DD-PBE0 on HSE06 geometries run on monoclinic HfO2 in P21/c, Hg on Hf's site, charge -1, spin 1/2, about C1 symmetry, nucleus: O with 2 Hf at 2.01 to 2.07 Å and 1 Hg at 2.12 Å, 2.69 Å from the atom with the most spin finished: ¹⁷O A_iso = -49.7 MHz, ¹⁷O anisotropic HFCC A_aniso (A∥ = A_iso + 2A_aniso) = -35.0 MHz, ¹⁷O C_Q = -5.73 MHz, atomic spin population (Voronoi partitioning) = 0.206 electrons
hybrid DFT (HSE06) run on HfZrO₄ in Pc, complex formed by an aluminum dopant on a zirconium site and a fluorine dopant on an oxygen site, polar orthorhombic phase, Hf and Zr in alternate (001) planes, charge +1, spin 1/2, on the O site with 2 Hf and 1 Zr at a mean 2.11 Å, about C1 symmetry, nucleus: O with 2 Zr at 2.00 to 2.25 Å and 1 Hf at 2.13 Å, 2.78 Å from the atom with the most spin (remark: a lower, rearranged state exists) finished: ¹⁷O A_iso = -6.36 MHz, ¹⁷O anisotropic HFCC A_aniso (A∥ = A_iso + 2A_aniso) = -5.59 MHz, ¹⁷O C_Q = 1.54 MHz, nuclear quadrupole coupling asymmetry η = 0.44, atomic spin population (Voronoi partitioning) = 0.031 electrons, N_s↑ − N_s↓ in the atom's PAW sphere = 0.001 electrons
PBEsol on HSE06 geometries run on alpha-Al₂O₃, selenium dopant on an oxygen site, charge +1, spin 1/2, about C2 symmetry, nucleus: O with 4 Al at 1.87 to 2.01 Å, 2.68 Å from the atom with the most spin, mean of 2 alike (remark: this charge is never the stable one) finished: ¹⁷O A_iso = -8.41 MHz, ¹⁷O anisotropic HFCC A_aniso (A∥ = A_iso + 2A_aniso) = -8.61 MHz, ¹⁷O C_Q = 2.47 MHz, atomic spin population (Voronoi partitioning) = 0.054 electrons
PBEsol on HSE06 geometries run on beta-Ga₂O₃ in C2/m, complex formed by an aluminum dopant on a gallium site and a magnesium dopant on a gallium site, charge +1, spin 1, on the Ga site with 6 O at a mean 2.00 Å and the Ga site with 6 O at a mean 2.00 Å, about C1 symmetry, nucleus: O with 2 Ga at 1.86 to 1.87 Å and 1 Al at 1.88 Å, 5.12 Å from the atom with the most spin finished: ¹⁷O A_iso = -4.26 MHz, ¹⁷O anisotropic HFCC A_aniso (A∥ = A_iso + 2A_aniso) = -8.23 MHz, ¹⁷O C_Q = 4.65 MHz, atomic spin population (Voronoi partitioning) = 0.105 electrons
DD-PBE0 on HSE06 geometries run on monoclinic ZrO2 in P21/c, Sc on Zr's site next to interstitial H, charge -1, spin 1/2, about C1 symmetry, nucleus: O with 1 H at 0.98 Å, 1 Sc at 2.14 Å and 2 Zr at 2.22 to 2.24 Å, 2.22 Å from the atom with the most spin (remark: this charge is never the stable one) finished: ¹⁷O A_iso = -2.57 MHz, ¹⁷O anisotropic HFCC A_aniso (A∥ = A_iso + 2A_aniso) = -3.66 MHz, ¹⁷O C_Q = -6.18 MHz, atomic spin population (Voronoi partitioning) = 0.027 electrons
PBEsol on HSE06 geometries run on alpha-quartz SiO₂ in P3₂21, complex formed by a magnesium dopant on a silicon site and a sodium interstitial defect, charge 0, spin 1/2, about C1 symmetry, nucleus: O with 1 Si at 1.61 Å, 1 Mg at 1.92 Å and 1 Na at 2.43 Å, 2.34 Å from the atom with the most spin finished: ¹⁷O A_iso = -29.2 MHz, ¹⁷O anisotropic HFCC A_aniso (A∥ = A_iso + 2A_aniso) = -61.1 MHz, ¹⁷O C_Q = -5.39 MHz, atomic spin population (Voronoi partitioning) = 0.398 electrons
DD-PBE0 on HSE06 geometries run on HfSiO4 in I41/amd, Si on Hf's site next to Y on Hf's site, charge -2, spin 1/2, about C1 symmetry, nucleus: O with 2 Si at 1.65 to 1.74 Å and 1 Y at 2.32 Å, 1.74 Å from the atom with the most spin finished: ¹⁷O A_iso = -29.3 MHz, ¹⁷O anisotropic HFCC A_aniso (A∥ = A_iso + 2A_aniso) = -7.60 MHz, ¹⁷O C_Q = -4.41 MHz, atomic spin population (Voronoi partitioning) = 0.043 electrons